Computed values

calcium tantalum oxide Ca5Ta4O15 [#165] by r2SCANh => net magnetic moment μ 0.00 μB/atom
rubidium niobium selenide RbNb3Se3 [#11] by r2SCAN meta-GGA (remark: the magnetic order is undecided) => net magnetic moment μ 0.04 μB/atom
Sr2MgTeO6 [#12] by r2SCAN meta-GGA => net magnetic moment μ 0.00 μB/atom
MgGe2Te2 [P-3m1] by r2SCAN+rVV10 => net magnetic moment μ 0.00 μB/atom
aluminum titanium nitride AlTi4N5 [#139] by r2SCAN meta-GGA => net magnetic moment μ 0.00 μB/atom
iron nickel boride Fe5NiB2 [#38] by r2SCAN meta-GGA => net magnetic moment μ 1.70 μB/atom
SrCaZnP2 [Cmc21] by r2SCAN meta-GGA => net magnetic moment μ 0.00 μB/atom
ScGaAl2O6 [Pna21] by r2SCAN meta-GGA => net magnetic moment μ 0.00 μB/atom
CsAl3GeSb2 [P42/mmc] by HSE06 hybrid DFT => net magnetic moment μ 0.00 μB/atom
indium fluoride InF2 [#225] by r2SCAN+rVV10 => net magnetic moment μ 0.00 μB/atom
rubidium tin telluride Rb2SnTe4 [#62] by r2SCAN meta-GGA => net magnetic moment μ 0.00 μB/atom
holmium ruthenium boride HoRuB2 [#62] by r2SCAN meta-GGA (remark: 4f moments left out) => net magnetic moment μ 0.00 μB/atom
1T-TiTe2 [P-3m1] by optB86b-vdW => net magnetic moment μ 0.00 μB/atom
Mg-Cu-Ag-In compound Mg8CuAg2In3 [#123] by r2SCAN meta-GGA => net magnetic moment μ 0.00 μB/atom
bismuth manganese oxide Bi2Mn2O7 [#227] by r2SCAN+U => net magnetic moment μ 0.00 μB/atom
Ta2Mn13Co8B6 [Fm-3m] by r2SCAN meta-GGA (remark: the magnetic order is undecided) => net magnetic moment μ 0.10 μB/atom